Simulation summary

interstitial H near the interface of SiO₂ on Si₀.₅Ge₀.₅(001) strained to Si, d = 0.4 Å from interface 2 into a-SiO₂, bonding: 1 Si (q = +1), 1 Si (q = -1) by HISS (remark: one site in one model; shallow levels aren't counted; includes a wider rearrangement of the stack; its rebonding leaves an atom further out short of a bond; its depth differs with its charge) → preferred charge state in the p-type limit (Fermi level at the Si₀.₅Ge₀.₅ VBM) 1 e, most stable defect charge when the Fermi energy is at the bottom of the Si₀.₅Ge₀.₅ conduction band -1 e
a Ge vacancy near the interface of HfO2/SiO2 on Si0.5Ge0.5(001) strained to Si, 1.7 Å into the Si0.5Ge0.5 from interface 1, the upper (001) face of Si0.5Ge0.5 against SiO2, at a site bonded to 4 Si by HISS (remark: one site in one model; shallow levels aren't counted; includes a wider rearrangement of the stack) → preferred charge state in the p-type limit (Fermi level at the Si₀.₅Ge₀.₅ VBM) 0.00 e, most stable defect charge when the Fermi energy is at the bottom of the Si₀.₅Ge₀.₅ conduction band -1 e